Simulation summary

LaZnAl [P63mc], +2.25% shear strain between [11-20] and [1-100] by r2SCAN (remark: doubtful: the average over energy may be far from the value at the Fermi level itself, and can even change the other way) -> mean density of states in a window of roughly ±0.2 eV centred on E_F 0.147 states/eV per atom
tetragonal LaRuPb [P4/nmm] by r2SCAN+rVV10 -> mean density of states in a window of roughly ±0.2 eV centred on E_F 0.956 states/eV per atom
tetragonal V3WC4 [P4/mmm] by r2SCAN -> mean density of states in a window of roughly ±0.2 eV centred on E_F 0.520 states/eV per atom, elastic stiffness constant C11 617.4 GPa, elastic stiffness constant C12 232.0 GPa, elastic stiffness constant C13 144.7 GPa, elastic stiffness constant C44 198.4 GPa
trigonal Co3Pd2Ge3 [P3m1], constrained to the Co3Pd2Ni3 lattice by r2SCAN -> mean density of states in a window of roughly ±0.2 eV centred on E_F 0.476 states/eV per atom, spin polarisation of the electronic states near the Fermi level -23.57 %, maximum local spin moment 1.578 μB
tetragonal BaMg2Ni3 [P4/mmm] by PBEsol -> mean density of states in a window of roughly ±0.2 eV centred on E_F 0.778 states/eV per atom
tetragonal ScRhPtSn [I-4m2], +4.5% biaxial strain in (110), no Poisson relaxation by MVS -> mean density of states in a window of roughly ±0.2 eV centred on E_F 0.478 states/eV per atom, average v_F 2.653 10⁵ m/s
trigonal Hf2Ni3Si4 [P-3m1], constrained to the Ti2Ni3Si4 lattice by SCAN -> mean density of states in a window of roughly ±0.2 eV centred on E_F 0.405 states/eV per atom
Ti7Ni [Im-3m] by HSE06 -> mean density of states in a window of roughly ±0.2 eV centred on E_F 1.524 states/eV per atom
orthorhombic Ti5Si [Cmmm], P = 5 GPa by AM05 -> mean density of states in a window of roughly ±0.2 eV centred on E_F 1.219 states/eV per atom
tetragonal GdGa2Sb [P4/mmm] by r2SCAN -> mean density of states in a window of roughly ±0.2 eV centred on E_F 0.337 states/eV per atom, spin polarisation of the electronic states near the Fermi level -12.59 %, maximum local spin moment 6.794 μB
monoclinic WMo2Te6 [C2/m], (001) plane strained biaxially by +1.2% by rVV10 (remark: doubtful: the average over energy may be far from the value at the Fermi level itself, and can even change the other way) -> mean density of states in a window of roughly ±0.2 eV centred on E_F 0.598 states/eV per atom
orthorhombic MoRu3 [Pmm2], -1% strain applied along the [010] axis by SCAN -> mean density of states in a window of roughly ±0.2 eV centred on E_F 0.849 states/eV per atom, average v_F 4.719 10⁵ m/s